{"formula": "Sc2HfZnN", "sg": "P4/mmm", "xc": "r2SCAN", "average net Bader charge per Sc atom [e]": 1.46, "average net Bader charge per Hf atom [e]": 1.17, "average net Bader charge per Zn atom [e]": -2.00, "average net Bader charge per N atom [e]": -2.10}
{"formula": "Zn₂₀Co₂Zr", "sg": "#227", "xc": "r2SCAN", "average net Bader charge per Zr atom [e]": 1.42, "average net Bader charge per Co atom [e]": -0.43, "average net Bader charge per Zn atom [e]": -0.03}